Relaxed structures from a DFT study of Ti(CH3)2Cp2 adsorbed on Si-terminated C54-TiSi2(111) precovered with 2.8 (Cp) per nm²

They can include metastable forms and reference structures, such as a clean host or a free molecule. Learned potentials proposed many of the starting structures, and made any amorphous part.

A slab (C37H41Si64Ti33), relaxed in rev-vdW-DF2 with the first 40 atoms held:
175
Lattice="13.9682 0 0 -5.9337 13.0041 0 0 0 30" pbc="T T F"
Si 10.981 0.555 6
Si 1.509 2.181 6
Si 6.006 3.806 6
Si 10.502 5.432 6
Si 1.03 7.057 6
Si 5.526 8.683 6
Si -3.946 10.308 6
Si 0.551 11.934 6
Si 8.08 1.548 6.934
Si -1.392 3.174 6.934
Si 3.104 4.799 6.934
Si 7.601 6.425 6.934
Si -1.871 8.05 6.934
Si 2.625 9.676 6.934
Si 7.122 11.301 6.934
Si -2.35 12.927 6.934
Ti 13.449 0.798 7.256
Ti 3.977 2.423 7.256
Ti 8.473 4.049 7.256
Ti -0.999 5.674 7.256
Ti 3.498 7.3 7.256
Ti 7.994 8.925 7.256
Ti -1.478 10.551 7.256
Ti 3.019 12.176 7.256
Ti 6.051 0.165 8.19
Ti 10.548 1.791 8.19
Ti 1.076 3.416 8.19
Ti 5.572 5.042 8.19
Ti 10.068 6.667 8.19
Ti 0.597 8.293 8.19
Ti 5.093 9.918 8.19
Ti -4.379 11.544 8.19
Si 1.948 1.04 8.512
Si 6.445 2.666 8.512
Si 10.941 4.291 8.512
Si 1.469 5.917 8.512
Si 5.965 7.542 8.512
Si -3.506 9.168 8.512
Si 0.99 10.793 8.512
Si 5.486 12.419 8.512
Si 13 2.072 9.445
Si 7.537 10.209 9.446
Si 8.488 0.457 9.454
Si 3.517 3.712 9.46
Si 8.032 5.318 9.454
Si -1.453 6.957 9.457
Si 3.015 8.6 9.451
Si -1.947 11.85 9.457
Si 8.838 2.915 9.727
Si -0.636 4.538 9.716
Si 3.853 6.17 9.728
Si 8.345 7.785 9.721
Si -1.118 9.429 9.74
Si 7.878 12.668 9.706
Si 4.344 1.305 9.757
Si 3.385 11.057 9.752
Si 10.897 0.657 10.538
Si 10.442 5.54 10.549
Si 5.455 8.809 10.543
Si -4.03 10.43 10.549
Si 1.459 2.303 10.578
Si 5.94 3.894 10.554
Si 0.952 7.177 10.565
Si 0.499 12.046 10.568
Ti 6.819 1.516 11.137
Ti 11.327 3.148 11.12
Ti 6.33 6.4 11.11
Ti 5.862 11.287 11.129
Ti 1.842 4.795 11.167
Ti -3.138 8.042 11.154
Ti 1.377 9.657 11.215
Ti -3.601 12.907 11.192
Ti 13.388 0.881 11.864
Ti 8.421 4.168 11.89
Ti -1.047 5.74 11.889
Ti 3.434 7.397 11.904
Ti 7.921 9.017 11.908
Ti 3.895 2.489 12.007
Ti -1.57 10.586 11.982
Ti 2.945 12.28 11.983
Si 4.816 0.11 12.233
Si 9.23 1.835 12.208
Si -0.175 3.373 12.227
Si 4.245 5.041 12.198
Si 8.743 6.67 12.198
Si -0.663 8.22 12.21
Si 3.827 9.916 12.247
Si 8.3 11.53 12.213
Si 11.136 0.508 12.885
Si 6.155 3.715 12.91
Si 10.632 5.294 12.912
Si 5.615 8.413 12.899
Si 1.553 1.82 13.022
Si 1.138 6.775 13.039
Si -3.895 10.057 13.005
Si 0.651 11.631 13.028
H 7.985 8.812 13.963
C 6.917 8.744 14.349
H 8.406 0.555 14.451
H 3.475 3.675 14.516
H -1.489 10.976 14.635
C 3.274 2.631 14.748
C 2.332 12.509 14.694
H 11.454 2.869 14.769
H 4.394 11.701 14.836
H 6.934 6.522 14.887
H 3.823 7.326 14.936
C -2.093 10.099 14.876
H 6.591 10.925 14.885
C 1.923 2.095 14.995
C 1.561 7.014 14.981
C -3.557 10.111 15.035
C 3.324 11.564 14.971
C 1.032 11.911 15.046
C 4.195 1.652 15.112
H 5.279 1.758 15.059
H 1.282 8.073 15.075
H -0.624 8.469 15.112
H 8.939 2.878 15.152
C 6.718 7.542 15.205
C -1.647 8.821 15.184
C 6.531 9.884 15.204
H 1.104 2.756 15.293
C 2.981 6.733 15.291
H -4.1 11.012 15.332
H 0.202 12.528 15.4
H 11.442 4.502 15.479
C 3.482 0.528 15.64
C 2.127 0.794 15.598
H -1.08 3.46 15.647
C 11.786 3.466 15.636
C -2.754 8.028 15.601
C -3.9 8.803 15.557
C 2.709 10.411 15.554
C 1.348 10.63 15.642
H 12.649 0.838 15.77
H -0.285 5.954 15.801
C 0.802 6.029 15.776
H 1.323 0.138 15.931
H -2.697 6.984 15.908
H 9.069 8.491 15.857
H 3.239 9.513 15.866
H -2.004 12.616 16.02
C 3.04 5.657 16.134
H 0.609 9.96 16.076
C 8.922 3.033 16.231
C 1.692 5.222 16.432
H 9.373 5.215 16.398
C 6.215 7.957 16.41
C 6.108 9.399 16.412
H 3.947 5.202 16.534
C 12.399 0.943 16.825
C 9.148 4.269 16.887
H 8.496 0.995 17.042
H 4.559 12.791 16.985
H 1.437 4.396 17.095
C 8.706 2.046 17.222
H 5.93 7.306 17.237
H 5.742 9.999 17.245
C 11.252 0.405 17.458
Ti 10.97 2.769 17.511
H 0.062 2.252 17.61
C 13.125 1.678 17.792
H -2.443 5.37 18.182
C 9.075 4.051 18.282
C 8.81 2.674 18.495
H -0.988 4.369 18.473
C 11.886 4.413 18.592
C 11.276 0.808 18.823
C 12.436 1.593 19.025
H 9.212 4.801 19.054
H 8.685 2.191 19.46
H 10.539 0.547 19.578
H 11.664 4.405 19.672
H 12.734 2.07 19.955

A slab (C37H41Si64Ti33), relaxed in rev-vdW-DF2 with the first 40 atoms held:
175
Lattice="13.9682 0 0 -5.9337 13.0041 0 0 0 30" pbc="T T F"
Si 10.981 0.555 6
Si 1.509 2.181 6
Si 6.006 3.806 6
Si 10.502 5.432 6
Si 1.03 7.057 6
Si 5.526 8.683 6
Si -3.946 10.308 6
Si 0.551 11.934 6
Si 8.08 1.548 6.934
Si -1.392 3.174 6.934
Si 3.104 4.799 6.934
Si 7.601 6.425 6.934
Si -1.871 8.05 6.934
Si 2.625 9.676 6.934
Si 7.122 11.301 6.934
Si -2.35 12.927 6.934
Ti 13.449 0.798 7.256
Ti 3.977 2.423 7.256
Ti 8.473 4.049 7.256
Ti -0.999 5.674 7.256
Ti 3.498 7.3 7.256
Ti 7.994 8.925 7.256
Ti -1.478 10.551 7.256
Ti 3.019 12.176 7.256
Ti 6.051 0.165 8.19
Ti 10.548 1.791 8.19
Ti 1.076 3.416 8.19
Ti 5.572 5.042 8.19
Ti 10.068 6.667 8.19
Ti 0.597 8.293 8.19
Ti 5.093 9.918 8.19
Ti -4.379 11.544 8.19
Si 1.948 1.04 8.512
Si 6.445 2.666 8.512
Si 10.941 4.291 8.512
Si 1.469 5.917 8.512
Si 5.965 7.542 8.512
Si -3.506 9.168 8.512
Si 0.99 10.793 8.512
Si 5.486 12.419 8.512
Si 8.502 0.448 9.446
Si -1.47 6.972 9.449
Si 12.993 2.08 9.457
Si 3.536 3.708 9.454
Si 8.012 5.321 9.452
Si 3.038 8.575 9.455
Si 7.537 10.205 9.458
Si -1.94 11.839 9.451
Si 4.341 1.29 9.722
Si 8.845 2.914 9.726
Si -0.644 4.541 9.721
Si 8.365 7.78 9.722
Si -1.109 9.438 9.746
Si 3.378 11.033 9.714
Si 7.872 12.682 9.741
Si 3.866 6.181 9.755
Si 0.477 12.035 10.545
Si 10.917 0.682 10.569
Si 1.441 2.277 10.553
Si 5.943 3.926 10.574
Si 10.396 5.555 10.592
Si 0.978 7.171 10.578
Si 5.447 8.774 10.555
Si -3.986 10.421 10.563
Ti 11.318 3.16 11.142
Ti 6.365 6.402 11.144
Ti 1.369 9.653 11.117
Ti -3.606 12.897 11.14
Ti 6.828 1.53 11.151
Ti 1.868 4.78 11.166
Ti -3.114 8.04 11.181
Ti 5.865 11.291 11.163
Ti 3.935 2.523 11.886
Ti 8.369 4.121 11.897
Ti -1.156 5.76 11.874
Ti 7.938 8.986 11.878
Ti 2.95 12.275 11.86
Ti 13.36 0.862 11.995
Ti 3.395 7.349 12.018
Ti -1.551 10.614 12.001
Si 4.736 0.167 12.196
Si 9.302 1.766 12.238
Si -0.256 3.432 12.206
Si -0.598 8.227 12.22
Si 3.756 9.931 12.226
Si 8.351 11.489 12.194
Si 4.387 4.984 12.252
Si 8.841 6.604 12.298
Si 1.65 2.122 12.909
Si 5.671 8.627 12.911
Si 0.709 11.855 12.902
Si 11.029 0.219 13.02
Si 1.061 6.596 13.021
Si -3.895 9.963 13.014
Si 6.134 3.442 13.105
Si 10.627 5.129 13.136
H 2.888 8.445 14.548
H -1.974 11.78 14.609
H 13.003 1.905 14.745
C 2.769 7.373 14.694
C -2.173 10.718 14.733
C 12.776 0.844 14.819
H 10.445 3.371 14.779
H 4.851 6.625 14.826
H -0.158 9.807 14.793
C 3.782 6.432 14.905
C -1.236 9.69 14.876
C 7.755 12.801 14.948
H -5.131 12.904 14.883
C 11.426 0.295 15.02
C 10.751 4.406 15.008
C 1.479 6.724 15.007
C -3.504 10.152 15.001
C 6.165 3.113 15.102
H -0.961 4.112 15.077
H 4.08 2.194 15.263
C -1.928 8.498 15.273
C 7.033 11.605 15.28
C 5.158 2.066 15.362
C 7.456 2.466 15.404
H 8.416 2.974 15.379
C 3.185 5.223 15.391
H 0.645 7.291 15.43
H -1.486 7.514 15.412
C -3.275 8.775 15.388
H 7.462 10.611 15.401
H -4.31 10.758 15.42
C 5.689 11.903 15.356
H 10.617 0.893 15.451
H 5.994 4.124 15.502
C -1.844 4.545 15.545
C 1.821 5.397 15.482
H 3.722 4.312 15.638
H 9.913 8.059 15.638
H 4.881 11.202 15.551
C 5.813 0.901 15.682
C 7.236 1.149 15.704
H 2.861 10.712 15.744
H 1.101 4.648 15.808
H 7.997 0.403 15.926
H 8.823 5.241 15.895
H -0.594 12.946 15.891
C 9.906 5.143 15.972
H 1.59 9.504 16.047
H 1.214 11.24 16.186
H 4.458 9.145 16.395
C 1.986 10.48 16.371
C -1.885 5.32 16.669
C 10.707 5.692 16.932
H -1.029 5.623 17.274
C 4.277 9.099 17.465
H 2.815 7.411 17.627
H -0.462 9.909 17.586
H 4.106 12.435 17.705
H 10.378 6.319 17.76
C 3.417 8.175 18.115
H 5.554 10.744 18.27
H 0.174 12.44 18.259
H 8.531 0.131 18.365
C 4.856 9.932 18.449
C 0.067 10.219 18.484
Ti 2.487 10.372 18.482
C 3.36 12.358 18.512
C 0.384 11.549 18.846
H 0.513 8.274 19.487
C 3.489 8.423 19.505
C 0.587 9.359 19.48
H 3.881 12.564 19.462
C 4.355 9.524 19.714
C 1.085 11.518 20.075
H 2.945 7.885 20.276
C 1.215 10.167 20.471
H 1.482 12.38 20.604
H 4.592 9.981 20.672
H 1.707 9.811 21.372

A slab (C37H41Si64Ti33), relaxed in rev-vdW-DF2 with the first 40 atoms held:
175
Lattice="13.9682 0 0 -5.9337 13.0041 0 0 0 30" pbc="T T F"
Si 10.981 0.555 6
Si 1.509 2.181 6
Si 6.006 3.806 6
Si 10.502 5.432 6
Si 1.03 7.057 6
Si 5.526 8.683 6
Si -3.946 10.308 6
Si 0.551 11.934 6
Si 8.08 1.548 6.934
Si -1.392 3.174 6.934
Si 3.104 4.799 6.934
Si 7.601 6.425 6.934
Si -1.871 8.05 6.934
Si 2.625 9.676 6.934
Si 7.122 11.301 6.934
Si -2.35 12.927 6.934
Ti 13.449 0.798 7.256
Ti 3.977 2.423 7.256
Ti 8.473 4.049 7.256
Ti -0.999 5.674 7.256
Ti 3.498 7.3 7.256
Ti 7.994 8.925 7.256
Ti -1.478 10.551 7.256
Ti 3.019 12.176 7.256
Ti 6.051 0.165 8.19
Ti 10.548 1.791 8.19
Ti 1.076 3.416 8.19
Ti 5.572 5.042 8.19
Ti 10.068 6.667 8.19
Ti 0.597 8.293 8.19
Ti 5.093 9.918 8.19
Ti -4.379 11.544 8.19
Si 1.948 1.04 8.512
Si 6.445 2.666 8.512
Si 10.941 4.291 8.512
Si 1.469 5.917 8.512
Si 5.965 7.542 8.512
Si -3.506 9.168 8.512
Si 0.99 10.793 8.512
Si 5.486 12.419 8.512
Si 8.501 0.446 9.446
Si -1.468 6.97 9.449
Si -1.941 11.839 9.45
Si 12.993 2.08 9.457
Si 3.534 3.708 9.456
Si 8.012 5.321 9.451
Si 3.038 8.573 9.456
Si 7.538 10.205 9.457
Si 4.341 1.289 9.723
Si 8.844 2.913 9.726
Si -0.642 4.54 9.725
Si 8.365 7.779 9.718
Si -1.109 9.436 9.747
Si 3.377 11.032 9.713
Si 7.871 12.682 9.74
Si 3.868 6.179 9.757
Si 0.472 12.03 10.548
Si 10.915 0.681 10.566
Si 1.441 2.279 10.554
Si 5.941 3.925 10.579
Si 10.398 5.552 10.592
Si 0.978 7.168 10.581
Si 5.449 8.775 10.55
Si -3.983 10.421 10.564
Ti 6.827 1.525 11.149
Ti 11.318 3.157 11.143
Ti 6.364 6.404 11.139
Ti 1.368 9.65 11.119
Ti -3.606 12.898 11.138
Ti 1.869 4.782 11.178
Ti -3.114 8.037 11.172
Ti 5.865 11.29 11.158
Ti 3.932 2.524 11.886
Ti 8.365 4.119 11.897
Ti -1.153 5.76 11.879
Ti 7.939 8.983 11.873
Ti 2.946 12.271 11.86
Ti 13.357 0.854 11.998
Ti 3.403 7.351 12.015
Ti -1.553 10.617 12
Si 4.733 0.169 12.202
Si 9.3 1.764 12.237
Si -0.259 3.429 12.216
Si -0.606 8.229 12.223
Si 3.758 9.93 12.22
Si 8.359 11.48 12.19
Si 4.396 4.982 12.261
Si 8.84 6.602 12.294
Si 1.648 2.114 12.91
Si 5.673 8.624 12.904
Si 0.704 11.857 12.905
Si 11.025 0.215 13.014
Si 1.063 6.619 13.034
Si -3.891 9.934 13.011
Si 6.138 3.42 13.113
Si 10.626 5.131 13.134
H 2.913 8.499 14.597
H -1.96 11.746 14.638
H 13.002 1.854 14.728
H 10.397 3.359 14.746
C 2.781 7.427 14.733
C -2.151 10.681 14.746
C 12.761 0.796 14.813
H -5.159 12.824 14.846
C 3.783 6.473 14.934
H 4.854 6.655 14.859
C -1.21 9.665 14.928
H -0.13 9.788 14.865
C 7.727 12.738 14.924
C 11.407 0.264 15.031
C 10.708 4.388 14.999
C 1.484 6.779 15.015
C -3.486 10.103 14.981
C 6.166 3.06 15.098
H -1.009 4.068 15.118
H 4.084 2.136 15.243
C -1.901 8.468 15.315
C 6.993 11.552 15.258
H 10.601 0.875 15.448
C 5.16 2.01 15.363
C 7.456 2.424 15.434
H 8.414 2.936 15.415
C 3.172 5.257 15.387
H 0.653 7.346 15.444
C -3.252 8.731 15.385
H 7.411 10.552 15.365
H -4.292 10.705 15.406
C 5.653 11.868 15.359
H 5.983 4.067 15.507
C 1.809 5.441 15.471
H -1.452 7.492 15.484
H 3.697 4.335 15.62
C -1.899 4.504 15.57
H 9.937 8.007 15.619
H 4.841 11.172 15.569
C 5.812 0.858 15.724
C 7.233 1.115 15.765
H 1.083 4.695 15.787
H 8.769 5.232 15.85
H 7.994 0.378 16.022
C 9.847 5.12 15.952
H -0.592 12.91 15.967
H 1.726 1.818 16.073
C -1.958 5.262 16.704
H -3.663 12.525 16.721
C 10.633 5.646 16.939
C 1.558 2.276 17.046
H -0.672 2.317 17.199
H -1.112 5.539 17.335
H 3.622 0.217 17.644
C 0.298 2.522 17.641
C -3.264 12.678 17.737
H 12.577 0.146 17.819
H 3.636 2.601 17.804
H 10.29 6.267 17.767
H 8.411 11.134 17.917
C 2.563 2.701 17.951
H -3.072 11.689 18.18
C 8.168 11.805 18.736
C 7.247 12.879 18.681
C 0.527 3.097 18.922
Ti 1.356 0.864 18.99
C 1.927 3.213 19.105
H -0.238 3.41 19.628
C 13.175 0.508 19.955
H 2.426 3.604 19.986
C -5.233 11.78 20.031
H 3.73 1.408 20.233
H 12.563 1.359 20.241
H -4.452 11.105 20.37
C 2.799 0.954 20.606
C -5.807 12.83 20.786
H -2.917 12.938 20.957
H 2.458 1.543 21.473
H 0.371 0.08 21.814

A slab (C37H41Si64Ti33), relaxed in rev-vdW-DF2 with the first 40 atoms held:
175
Lattice="13.9682 0 0 -5.9337 13.0041 0 0 0 30" pbc="T T F"
Si 10.981 0.555 6
Si 1.509 2.181 6
Si 6.006 3.806 6
Si 10.502 5.432 6
Si 1.03 7.057 6
Si 5.526 8.683 6
Si -3.946 10.308 6
Si 0.551 11.934 6
Si 8.08 1.548 6.934
Si -1.392 3.174 6.934
Si 3.104 4.799 6.934
Si 7.601 6.425 6.934
Si -1.871 8.05 6.934
Si 2.625 9.676 6.934
Si 7.122 11.301 6.934
Si -2.35 12.927 6.934
Ti 13.449 0.798 7.256
Ti 3.977 2.423 7.256
Ti 8.473 4.049 7.256
Ti -0.999 5.674 7.256
Ti 3.498 7.3 7.256
Ti 7.994 8.925 7.256
Ti -1.478 10.551 7.256
Ti 3.019 12.176 7.256
Ti 6.051 0.165 8.19
Ti 10.548 1.791 8.19
Ti 1.076 3.416 8.19
Ti 5.572 5.042 8.19
Ti 10.068 6.667 8.19
Ti 0.597 8.293 8.19
Ti 5.093 9.918 8.19
Ti -4.379 11.544 8.19
Si 1.948 1.04 8.512
Si 6.445 2.666 8.512
Si 10.941 4.291 8.512
Si 1.469 5.917 8.512
Si 5.965 7.542 8.512
Si -3.506 9.168 8.512
Si 0.99 10.793 8.512
Si 5.486 12.419 8.512
Si 8.499 0.447 9.445
Si -1.468 6.972 9.45
Si 12.993 2.08 9.455
Si 3.534 3.708 9.456
Si 8.012 5.32 9.453
Si 3.038 8.573 9.457
Si 7.539 10.204 9.458
Si -1.941 11.839 9.45
Si 4.341 1.289 9.725
Si 8.843 2.913 9.724
Si -0.644 4.541 9.721
Si 8.366 7.778 9.722
Si -1.108 9.437 9.748
Si 3.376 11.031 9.711
Si 7.871 12.682 9.74
Si 3.868 6.179 9.756
Si 0.471 12.031 10.547
Si 10.914 0.679 10.565
Si 1.443 2.278 10.557
Si 5.94 3.925 10.576
Si 10.399 5.555 10.593
Si 0.976 7.171 10.578
Si 5.45 8.773 10.551
Si -3.982 10.419 10.565
Ti 11.316 3.157 11.138
Ti 6.366 6.401 11.147
Ti 1.369 9.651 11.12
Ti -3.606 12.896 11.139
Ti 6.826 1.529 11.151
Ti 1.868 4.782 11.175
Ti -3.112 8.039 11.181
Ti 5.863 11.289 11.155
Ti 3.93 2.525 11.889
Ti 8.375 4.116 11.898
Ti -1.148 5.76 11.879
Ti 7.943 8.981 11.878
Ti 2.942 12.27 11.855
Ti 13.351 0.85 12
Ti 3.403 7.355 12.011
Ti -1.553 10.62 11.998
Si 4.731 0.171 12.204
Si 9.299 1.759 12.231
Si -0.256 3.422 12.197
Si -0.603 8.231 12.227
Si 3.758 9.931 12.222
Si 8.355 11.479 12.187
Si 4.386 4.987 12.257
Si 8.845 6.6 12.301
Si 1.649 2.108 12.916
Si 5.673 8.626 12.904
Si 0.702 11.861 12.903
Si 11.015 0.205 13.01
Si 1.07 6.62 13.028
Si -3.89 9.952 13.021
Si 6.131 3.44 13.101
Si 10.633 5.114 13.133
H 2.899 8.497 14.615
H -1.971 11.785 14.638
H 12.947 1.848 14.704
C 12.721 0.787 14.787
H 10.515 3.339 14.763
C 2.779 7.423 14.751
C -2.161 10.721 14.765
H -5.187 12.839 14.809
H 4.86 6.678 14.885
C -1.216 9.708 14.942
H -0.137 9.833 14.87
C 7.7 12.738 14.892
C 11.376 0.241 15.022
H -0.888 4.106 14.972
C 10.82 4.373 14.999
C 3.791 6.482 14.954
C 1.487 6.758 15.012
C -3.494 10.137 15.001
C 6.223 3.126 15.091
C 6.981 11.545 15.234
H 4.142 2.217 15.348
H 8.483 2.983 15.303
C -1.901 8.507 15.325
H 7.412 10.551 15.343
C 5.639 11.847 15.347
C 5.222 2.082 15.386
C 7.523 2.478 15.36
C 3.193 5.254 15.391
H 0.646 7.309 15.441
C -3.253 8.765 15.401
H -4.309 10.728 15.426
H 10.571 0.844 15.453
H 6.061 4.136 15.496
C -1.756 4.518 15.485
C 1.827 5.419 15.457
H -1.448 7.532 15.486
H 3.727 4.337 15.626
H 9.939 8.04 15.641
H 4.837 11.143 15.564
C 5.882 0.92 15.699
C 7.305 1.164 15.677
H 1.105 4.656 15.737
H 8.07 0.416 15.883
C 10.007 5.086 16.005
H 8.921 5.171 15.975
H -0.519 12.973 15.952
H 0.945 2.098 16.18
H -3.563 12.829 16.464
C -1.762 5.277 16.622
C 10.838 5.63 16.943
C 1.679 1.897 16.956
C 2.434 0.706 17.096
H 12.774 2.24 17.226
H -0.887 5.584 17.196
H 8.503 11.533 17.593
H 10.535 6.241 17.793
C 2.059 2.778 18.009
H 6.331 12.704 17.971
C 3.269 0.847 18.228
C 12.863 1.836 18.23
H 1.672 3.779 18.177
H 3.934 0.086 18.627
C 12.571 0.51 18.628
H -3.971 11.37 18.559
C -4.998 11.77 18.563
C 3.041 2.126 18.79
Ti 0.959 0.897 18.992
H 8.39 11.257 19.346
C -0.7 2.561 19.385
H -0.425 3.612 19.416
H 3.517 2.523 19.681
C 12.791 0.416 20.024
C -0.754 1.681 20.493
H 6.765 12.519 20.625
H 2.819 0.107 20.837
C 1.845 0.606 20.95
H 2.007 1.544 21.506
H -0.494 1.928 21.518
H -4.749 12.97 21.554
